DFT results

## uncovered (110) face of tungsten, surface W atom (bonded to H and 10 W, and to B of the adsorbate; level with the adsorbate-free surface's top heavy atom; one of 2 alike) beside reacted B2H6 (split into BH3 (on W), BH2 (on W) and H (on W)), coverage 0.88 per nm²
PBEsol ΔSCF on r2SCAN+rVV10 geometries results
remark: its lab check passed, but had no case like this; other products may be lower
W 4f7/2 core-level binding energy relative to EF (calibrated against one experimental peak): 31.14 eV
ΔBE(W 4f7/2) vs. the substrate peak: -0.26 eV